DFT results

Crystal & Space group & Method & Remark & top zone-centre optical mode [cm⁻¹] \\
\hline
Al1 S1 Se1 Tl1 & Pm & rVV10 & without LO-TO splitting & 407 \\